According to LDA, two α-In2Se3-type In2S3 layers, the upper one fourfold side down and the lower one fourfold side up, sliding from AcBbA BcCaB to AcBbA CaAbC stacking (biaxial strain of +4%, stacking sequence read from the bottom up, capital letters denote anions) (remark: not checked against measurements) has an energy of a shear domain wall (Frenkel-Kontorova model) of 0.806 eV/nm, an energy of a tensile domain wall (Frenkel-Kontorova model) of 1.426 eV/nm and a width of a tensile domain wall (Frenkel-Kontorova model) of 4.80 nm.